First-principles data

We ran HSE06+D3(BJ) on orthorhombic SnTiCu2O6 in Pmm2, orthorhombic (remark: not the ground state) and found that its net moment is 0.2 μB per atom.

When tetragonal Al2NP in P-4m2, tetragonal is calculated with DFT (PBEsol), the resistivity times mean free path, ρλ (along c) is 140.6 10⁻¹⁶ Ω m², the Poisson's ratio (Hill average) is 0.296, the Vickers hardness (empirical estimate) is 8.850 GPa, the longitudinal speed of sound in a polycrystal is 8.528 km/s, the transverse speed of sound in a polycrystal is 4.589 km/s and the elastic Debye temperature is 621.8 K.

When YSc3Zn4 in P4/mmm is calculated with DFT (PBEsol) (remark: without LO-TO splitting), the top optical phonon is 236 cm⁻¹.

We ran r2SCAN0 on Cs2TaOI4Br in I4mm and found that its calculated smallest direct gap is 3.070 eV.